DFT results

rev-vdW-DF2 run on ZrTiSe2S2 (space group P2/m) finished: DOS within ~0.4 eV of E_F = 0.212 states/eV per atom, mixing enthalpy with respect to P2/m ZrTiSe₄ and P2/m ZrTiS₄ = -4.632 meV/atom
DFT-HSE06 run on monoclinic Sr₂H₃B₅O₁₁ (space group #5), nitrogen substitutional on oxygen (site 6 of 6), on 1 of 22 sublattice sites finished: substitutional energy = 5.16 eV
SevenNet-0+D3(BJ) (machine-learned potential) run on monoclinic In₆PSb₅ (space group #5) finished: lowest optical phonon frequency at Γ (imaginary shown as negative) = 38.13 cm^-1
SOGGA11 run on trigonal La-Pd-Zn compound La₂Pd₆Zn (space group #164), neutral vacant palladium site, pure-element reservoirs, 27-atom supercell (remark: doubtful: it includes the strain energy of another functional's geometry) finished: E_form = 1.26 eV
DFT-r2SCAN run on orthorhombic Pb₄SnSe₂STe₂ (space group #38) finished: hole effective mass (harmonic mean over directions) = 0.228 m0
DFT-r2SCAN run on trigonal ordered Sn₆Ge₀.₅Si₀.₅O₈ (space group #156), neutral vacant oxygen site (site 6 of 8), pure-element reservoirs, 30-atom supercell finished: E_form = 3.93 eV
DFT-r2SCAN run on orthorhombic Ti₄SnN₂O (space group #38) finished: DOS within ~0.4 eV of E_F = 0.515 states/eV per atom
vdW-DF-cx run on triclinic In₆N₂PAs₃ (space group #1), carbon substitutional on arsenic (site 2 of 3), on 1 of 6 sublattice sites (remark: doubtful: it includes the strain energy of another functional's geometry) finished: substitutional energy = 2.76 eV
vdW-DF-C09 run on orthorhombic HfCoGe (hafnium cobalt germanide) (space group #62), (001) face, 3.6 Å thick film finished: calculated energy band gap = 0.00 eV
DFT (LDA) run on tetragonal AgGaS₂ finished: calculated largest spacing between adjacent energy levels near the Fermi level = 1.067 eV, calculated energy gap between occupied and unoccupied states = 1.067 eV [measured: band gap = 2.56 eV]
vdW-DF3-opt1 run on tetragonal ordered Hg₀.₅Zn₀.₅O (space group #122), (110) face, 5.3 Å thick film finished: calculated energy band gap = 1.39 eV
DFT-r2SCAN run on thortveitite-type Sc₂Ge₂O₇, tungsten substitutional on germanium, on 1 of 6 sublattice sites (remark: doubtful: two programs disagree under PBEsol) finished: maximum local spin moment = 0.886 μB
vdW-DF2 run on orthorhombic Mg₂ZnS₂Se (space group #36) finished: enthalpy of formation = -1.45 eV atom⁻¹
r2SCAN+rVV10 run on monoclinic Ge₂Si₂C (space group #8), (010) face, 3.6 Å thick film finished: surface energy per unit area = 1.11 J/m^2
DFT-r2SCAN run on cubic Mg-Ru-Ni-Al compound MgRuNiAl (space group #216), (110) face, 16.8 Å thick film finished: calculated energy band gap = 0.00 eV
DFT-HSE06 run on triclinic Pd₈GaTe₂ (palladium gallium telluride) (space group #2) finished: DOS within ~0.4 eV of E_F = 0.311 states/eV per atom